Simulation summary

O vacancy in the near-interface region of SiO2 on polar-face GaN, 0.7 Å into the amorphous SiO2 from interface 1, the Ga face, (0001), of GaN against SiO2 by HSE06 hybrid DFT (remark: one site in one model; one charge is only metastable; includes a wider rearrangement of the stack; this method missed its lab check) → transition level above valence band of GaN (-1/-2) 3.87 eV